Calculated properties

Crystal  Space group  System  Theory  Remark  Energy of substitution [eV]
Ba3Pt7B2  C2/m, no. 12  point defect C_B, 1/6 substitution  SevenNet-0 (machine-learned potential)  -  1.8
LiB6C  Amm2, no. 38  point defect Be_Li, 1/8 substitution  HSE06  doubtful: it includes the strain energy of another functional's geometry  2.7
Ca2Au3Ga4Al  C222, no. 21  point defect In_Ga (site 2 of 3), 1/12 substitution  AM05  doubtful: it includes the strain energy of another functional's geometry  0.3
Ga7AlSe5S3  P3m1, no. 156  point defect Ge_Ga (site 4 of 7), 1/21 substitution  vdW-DF-C09  doubtful: it includes the strain energy of another functional's geometry  1.7
B2 NiMn  -  point defect Ag_Mn, 1/16 substitution  PBEsol  -  0.2
Zr3AlN  Cmcm, no. 63  point defect Sc_Zr (15-fold site), 1/18 substitution  r2SCAN+SOC  -  0.1
Ba3ScZr2O9  P-3m1, no. 164  point defect Ca_Ba (site 2 of 2), 1/6 substitution  HSE06  -  0.7
chalcopyrite CuAlSe2  I-42d, no. 122  point defect Hg_Al, 1/8 substitution  r²SCAN  -  2.3
Ti2Ni-type Hf2Rh  -  point defect Sc_Hf (6-fold site), 1/16 substitution  MACE-MPA-0 (machine-learned potential)  -  0.0
Ag2Te2Se  P-1, no. 2  point defect Pb_Ag (next to 3 Ag and 5 Te), 1/12 substitution  HSE06  doubtful: it includes the strain energy of another functional's geometry  -0.1
Nb5Si3  Fmmm, no. 69  point defect Au_Nb (11-fold site), 1/20 substitution  PET-OMat-S (machine-learned potential)  -  2.0
Nb2Ni2GeSi  P4mm, no. 99  point defect Ti_Nb (next to 4 Ge, 4 Nb, 4 Ni and 1 Si), 1/8 substitution  HSE06  -  -0.2
MgPb5SSe5  P2/m, no. 10  point defect As_Se (next to 6 Pb), 1/10 substitution  vdW-DF2  doubtful: it includes the strain energy of another functional's geometry  1.9
K2SiAs2  Ibam  S substituting for As, 1 in 12  PBEsol+D3(BJ)  doubtful: it includes the strain energy of another functional's geometry  -0.6
Cs2AgBiCl6 double perovskite  -  point defect K_Ag, 1/4 substitution  LDA  doubtful  -3.1
Hf3N4  C2/m  Zr substituting for Hf (site 2 of 2), 1 in 12  MACE-MPA-0+D3(BJ) (machine-learned potential)  -  0.5
LiZrPdIn  F-43m  Hg substituting for In, 1 in 8  optB88-vdW  doubtful: it includes the strain energy of another functional's geometry  0.9
Hf4FeGa  P4/mcc, no. 124  point defect Sn_Ga, 1/4 substitution  r²SCAN  -  0.2
ScRuGa5  P4/mmm, no. 123  point defect Ta_Sc, 1/4 substitution  PET-OMat-S (machine-learned potential)  -  1.8
U3Sb4  I-43d  Zr substituting for U, 1 in 12  LDA  -  -1.2
TiPt4Se10  P-3m1, no. 164  point defect Al_Pt (site 1 of 2), 1/12 substitution  r2SCAN+D3(BJ)-ATM  doubtful: it includes the strain energy of another functional's geometry  -1.1
Ca2Ir4InGe3  C222, no. 21  point defect Pt_Ir (site 1 of 3), 1/12 substitution  r2SCAN+rVV10  -  -0.3
La2ZnN2  I4/mmm, no. 139  point defect Ga_Zn, 1/5 substitution  LDA  doubtful: it includes the strain energy of another functional's geometry  -0.4
ScRhGaAl4  P4/mmm, no. 123  point defect In_Al, 1/16 substitution  HSE06  -  0.7